Calculated properties

formula & system & method & remark & initial-state Hf 4f BE shift vs. pristine bulk (one atom, 2.4 Å from defect center) [eV] & initial-state Hf 4f BE shift vs. pristine bulk (one atom, 2.5 Å from defect center) [eV] & initial-state Hf 4f BE shift vs. pristine bulk (one atom, 3.4 Å from defect center) [eV] \\
\hline
monoclinic HfO$_2$ & C-for-O substitution next to a Sr-for-Hf substitution (C$_\text{O}$–Sr$_\text{Hf}$), net charge -2, at the O lattice position having 3 Hf atoms 2.04 to 2.14 Å away & r²SCAN & such values missed their lab check, which had only other elements; the frozen core may make Hf's shifts 10 to 20% too large & -1.17 & -0.93 & -0.55 \\